Within rev-vdW-DF2//r²SCAN+rVV10, the reaction O(g) → O(surface) on H-passivated 4H-SiC(000-1), one H on each outermost C, after 2.0 O per nm² have been taken up (surface unit cell of 0.98 nm²) (remark: r2SCAN+rVV10 missed its lab check on metals; a rebuilt layer, which a real surface needn't reach; on the hexagonally stacked one of this polytype's two terraces) is found to have an avg. reaction energy, zero to current coverage of -5.20 eV.

The reaction 1/2 I2(g) → I(surface) on originally adsorbate-free Ge(100) with buckled dimer rows in p(2×2) order, with 1.6 I nm⁻² added by adsorption (surface unit cell of 1.28 nm²) was studied in r²SCAN+rVV10 (remark: this method missed its lab check on metals), where its avg. reaction energy, zero to current coverage equals -1.69 eV.